Simulation summary

Crystal & Symmetry & Case & Functional & Remark & Result \\
\hline
CuGa3P2Te2 & P-4m2 & - & WC & without LO-TO splitting & highest optical phonon frequency at Γ 343 1/cm \\
orthorhombic Al6PAs5 & C222, No. 21 & - & PBEsol+D3 & - & average electron effective mass 0.30 m_e \\
cubic MgHf3N4 & Pm-3m, No. 221 & - & rSCAN & - & average DOS within approximately ±0.2 eV of the Fermi level 0.140 states/eV per atom \\
triclinic MgIn2SeS2Te & P1, No. 1 & - & LDA & doubtful: it includes the strain energy of another functional's geometry & E_form -0.71 eV per atom \\
orthorhombic Ga3PN2 & Cmc21, No. 36 & on the lattice of Ga3AsN2 & DSH & - & calculated direct band gap 2.790 eV \\
trigonal Ni3Ga2Al & P-3m1, No. 164 & - & r2SCAN & - & phonon resistivity ρph perpendicular to c at T = 300 K 8.475 μΩ cm; phonon-limited resistivity along the c axis at 300 K 8.747 μΩ cm; EPC constant λ 0.392; electronic mean free path at T = 300 K 11.63 nm \\
monoclinic Ge2TiF8 & C2/m, No. 12 & - & r2SCAN+rVV10 & - & average volume per atom 14.2 A^3/atom \\
L10 VPt & - & - & HSE06 & doubtful: the average over energy may be far from the value at the Fermi level itself, and can even change the other way & average DOS within approximately ±0.2 eV of the Fermi level 0.338 states/eV per atom \\
monoclinic Fr2KIBr2 & C2/m, No. 12 & - & r2SCAN & - & frequency of the highest optical mode at Γ in the computed cell 125.1 1/cm; excess enthalpy over a mechanical mixture of P-3m1 Fr2KI3 and P-3m1 Fr2KBr3 5.711 meV atom⁻¹ \\
SrCa2Au & P4mm & - & PBEsol & - & electrical resistivity at 300 K 16.7 μΩ cm \\
β-Sn & I41/amd & - & LDA & - & average DOS within approximately ±0.4 eV of the Fermi level 0.499 states/eV per atom \\
rhombohedral RbAgF2 & R-3m, No. 166 & - & vdW-DF2 & - & reciprocal of the direction-averaged inverse hole effective mass 4.913 m_e; G_VRH 4.11 GPa; VRH-averaged elastic modulus E 11.68 GPa; single-crystal elastic constant C11 23.41 GPa; single-crystal elastic constant C12 17.80 GPa \\